| crystal | space group | theory | result |
|---|---|---|---|
| Zr$_3$TiN | Pm$\bar{3}$m, #221 | SCAN | density of states within about 0.2 eV of the Fermi level 0.992 states/eV per atom |
| Heusler FeCo2In | Fm-3m | PBEsol | density of states within about 0.2 eV of the Fermi level 0.348 states/eV per atom; mean Fermi velocity 5.508 10⁵ m/s; spin polarisation near the Fermi level 22.18 %; shear modulus (Hill average) 69.42 GPa; Young's modulus (Hill average) 185.2 GPa; elastic constant C11 238.2 GPa |